First-principles data

We ran r2SCAN+rVV10 on Cl4 In1 K3 (#65) and found that its formation energy from the elements is -1.94 eV atom⁻¹.